Simulation summary

BaCaAu2In (space group I-4m2) by r2SCAN meta-GGA → reflection dip wavelength λ$_{dip}$ 510 nm, reflectivity at the bottom of the spectral dip 49 %
O$_3$PdTe (space group C2/m, #12) by r2SCAN+rVV10 → hole mass 14° off the bc-plane normal 1.2 m₀, hole effective mass along the b axis 2.3 m₀, m$_h$ at 14° to [001] 3.6 m₀
Ti3S (space group I-4) by r2SCAN meta-GGA → R(450 nm) 53 %, R(550 nm) 57 %, R(633 nm) 57 %, R(650 nm) 58 %
N$_5$TaY$_4$ (space group I4, #79) by r2SCAN meta-GGA → unscreened plasma frequency 4.65 eV, rms electron group velocity at E$_F$ 7.18 ×10⁵ m/s, λ × ρ$_0$ 16.5 ×10⁻¹⁶ Ω m², minimum unscreened plasma frequency 4.45 eV, largest principal plasma frequency 5.03 eV, resistivity × MFP along the best axis 14.3 ×10⁻¹⁶ Ω m²
GeSr$_3$Te$_4$ (space group Pmn2$_1$, #31) by r2SCAN+rVV10 shifted to the HSE06 gap → calculated excess of the optical onset over the energy gap 0.13 eV, photon energy at which the direct absorption coefficient reaches 10 μm⁻¹ 2.79 eV, α$_{direct}$ at λ = 589 nm 0.00 per μm, photovoltaic efficiency limit of a 0.5 μm film from direct optical transitions 14.6 %
BaCoOS (space group Cmcm, #63) by r2SCAN meta-GGA → Co NQCC (absolute value) 28.2 MHz, Co NQR frequency ν$_{NQR}$ (highest line) 6.03 MHz, main component V$_{zz}$ of the EFG tensor at O 6.19 ×10²¹ V/m², EFG asymmetry (O) 0.13, O NQCC (absolute value) 3.83 MHz, O NQR frequency ν$_{NQR}$ (highest line) 1.15 MHz
Hf2I3Br3 (space group P-62m) by r2SCAN+rVV10 → energy above the ground-state hull 9 meV/atom, cohesive energy per atom 4.01 eV/atom, D$_{calc}$ 5.81 g/cc, formation energy E$_f$ calculated with spin–orbit coupling (SOC) -1.226 eV/atom
CsMgPuTe3 (space group Cmcm) by r2SCAN+rVV10 → N$_v$ at 300 K 1.7e+19 per cm³, splitting between the top valence band and the next same-spin band 0.17 eV, energy offset to the valence-band maximum of the other spin channel 0.72 eV
AsAuBa$_3$ (space group C2/m, #12) by r2SCAN+rVV10 → avg. Bader charge (Ba) 1.16 e, avg. Bader charge (Au) -1.59 e, avg. Bader charge (As) -1.88 e
TlSr2NbO6 (space group P21/c) by r2SCAN shifted to the HSE06 gap → zero-frequency electronic refractive index 2.14, electronic dielectric constant 4.58, optical constant n at 589 nm 2.21, static electronic birefringence 0.010, Δn at 589 nm 0.012, V$_d$ 21
Ga$_3$PdRu$_2$ (space group P4/mmm, #123) by r2SCAN meta-GGA → interband imaginary permittivity ε″ at 3 eV 12, interband imaginary permittivity ε″ at 5 eV 6.6
Sr4RhI3 (space group P2/c) by r2SCAN+rVV10 → Sr 4d projected DOS at the Fermi level (states/eV per Sr atom) 0.44, Rh 4d projected DOS at the Fermi level (states/eV per Rh atom) 0.057, I 5p projected DOS at the Fermi level (states/eV per I atom) 0.051
Al$_4$Ca$_2$Ga$_3$Pd (space group P-4m2, #115) by r2SCAN meta-GGA → real permittivity ε′ at 633 nm 7.6, imaginary part of the dielectric function at 633 nm 19
CoPtTe4 (space group C2/m) by r2SCAN+rVV10 → cell volume per atom 24 A^3/atom
HfMgO$_6$Y$_2$ (space group R3, #146) by r2SCAN meta-GGA → atomisation energy per atom including spin-orbit effects 6.92 eV/atom
C$_{12}$H$_9$ClN$_2$O$_4$ (space group P-1, #2) by r2SCAN+rVV10 shifted to the HSE06 gap → zero-frequency electronic refractive index 1.89, electronic dielectric constant 3.57, optical constant n at 589 nm 1.98, static electronic birefringence 0.593, Δn at 589 nm 0.729, V$_d$ 12
Au$_4$GaSr (space group Cmcm, #63) by r2SCAN meta-GGA → DOS at the Fermi level 0.31 per eV per atom
GaNi$_2$P (space group P2$_1$/c, #14) by r2SCAN meta-GGA → interband imaginary permittivity ε″ at 3 eV 14, interband imaginary permittivity ε″ at 5 eV 12
Ge$_3$SiTi$_4$ (space group P2$_1$/m, #11) by r2SCAN meta-GGA → DOS at the Fermi level 0.22 per eV per atom
AuFe$_2$Pt$_9$ (space group P4/mmm, #123) by r2SCAN meta-GGA → DOS at the Fermi level 0.72 per eV per atom
KSn2VCl8 (space group P-1) by r2SCAN+U+rVV10 → occupied V 3d band centre relative to the VBM -2.05 eV, number of electrons in occupied 3p states per Cl atom 5.5, occupied Cl 3p band centre relative to the VBM -2.62 eV
BaRh2O4 (space group Pmmn) by r2SCAN meta-GGA → elastic stiffness constant C$_{44}$ 34.1 GPa, elastic stiffness constant C$_{55}$ 69.9 GPa, elastic stiffness constant C$_{66}$ 18.1 GPa
Au$_2$BiPd$_3$ (space group Cmmm, #65) by r2SCAN meta-GGA → unscreened plasma frequency 4.48 eV, rms electron group velocity at E$_F$ 5.87 ×10⁵ m/s, λ × ρ$_0$ 15.6 ×10⁻¹⁶ Ω m², minimum unscreened plasma frequency 3.66 eV, largest principal plasma frequency 5.43 eV, resistivity × MFP along the best axis 11.2 ×10⁻¹⁶ Ω m²
CeCr4S8 (space group R-3m) by r2SCAN meta-GGA → occupied S 3p band centre relative to the VBM -2.96 eV
As$_2$La$_6$PTe$_3$ (space group C2/m, #12) by r2SCAN+rVV10 → unscreened plasma frequency 3.03 eV, rms electron group velocity at E$_F$ 4.99 ×10⁵ m/s, λ × ρ$_0$ 28.1 ×10⁻¹⁶ Ω m², minimum unscreened plasma frequency 2.62 eV, largest principal plasma frequency 3.34 eV, resistivity × MFP along the best axis 23.9 ×10⁻¹⁶ Ω m²
Sc3PS2 (space group P-3m1) by r2SCAN meta-GGA → interband imaginary permittivity ε″ at 3 eV 5.4, interband imaginary permittivity ε″ at 5 eV 6.7
Ba6PS2At3 (space group C2/m) by r2SCAN+rVV10 → DOS at the Fermi level 0.45 per eV per atom
C$_{20}$H$_{14}$N$_2$O$_8$ (space group P-1, #2) by r2SCAN+rVV10 → calculated direct band gap 1.16 eV
Pb2MnSbO8 (space group C2/m) by HSE06 hybrid DFT → calculated energy gap 0.7 eV
Sr (space group R-3m, #166) by r2SCAN meta-GGA → unscreened plasma frequency 1.92 eV, rms electron group velocity at E$_F$ 2.62 ×10⁵ m/s, λ × ρ$_0$ 46.7 ×10⁻¹⁶ Ω m², minimum unscreened plasma frequency 1.79 eV, largest principal plasma frequency 2.15 eV, resistivity × MFP along the best axis 44.6 ×10⁻¹⁶ Ω m²
CuGe$_4$O$_{12}$Tb$_2$ (space group P-1, #2) by r2SCAN meta-GGA → elastic stiffness constant C$_{45}$ -12.5 GPa, elastic stiffness constant C$_{46}$ 3.0 GPa, elastic stiffness constant C$_{56}$ -1.5 GPa
KZn3(CO3)4 (space group R32) by r2SCAN meta-GGA → number of electrons in occupied 3p states per K atom 6.0, DOS-weighted average of E − E$_F$ over occupied K 3p states -10.91 eV, number of electrons in occupied 3d states per Zn atom 9.9, DOS-weighted average of E − E$_F$ over occupied Zn 3d states -4.39 eV, number of electrons in occupied 2p states per C atom 1.4, DOS-weighted average of E − E$_F$ over occupied C 2p states -6.27 eV